DFT results

Formula & Symmetry & Case & Theory & Remark & Result \\
\hline
As4Ge2Sn & P-42m & - & revPBE0 & - & calculated max. energy gap near E_F 1.260 eV; calculated energy separation between the highest filled and lowest empty states 1.260 eV \\
InAlPAs & Pmm2 & neutral Al vacancy (next to 4 As), 32-atom cell & B1WC & doubtful: the moment doesn't fit the electron count, so bands are partly filled on this k-mesh & calculated max. energy gap near E_F 0.868 eV; calculated energy separation between the highest filled and lowest empty states 0.000 eV; net spin magnetisation per cell 1.71 μ_B; highest spin moment of any atom 0.288 μ_B \\